First-principles data

transition-state theory on r2SCAN+rVV10 predicts that the reaction SbH3(g) → SbH2* + H* (dissociative adsorption) at the two atoms of one dimer (bare Si and bare Si) on otherwise H-covered Si(001)-2×1 (2.36 nm² cell) (remark: this method missed its lab check on barriers) has a log10 of the rate constant in s⁻¹ from the adsorbed state at 1000 °C of 11.5. transition-state theory on HSE06-D3(BJ)//r2SCAN+rVV10 gives the reaction O-AlMe(OiPr)* + NH3 → O-Al(NH2)(OiPr)* + CH4 (co-reactant's ligand exchange; following O-H* + AlMe2(OiPr) → O-AlMe(OiPr)* + CH4; the grafted Al is bonded to one O and one OH of the surface) on alpha-cristobalite SiO2 (101) surface, single silanol coverage 4.9 /nm² (periodic surface cell, 1.63 nm²) (remark: r2SCAN+rVV10 missed its lab check on barriers) a log10 of the rate constant in s⁻¹ from the adsorbed state at 400 °C of 1.3.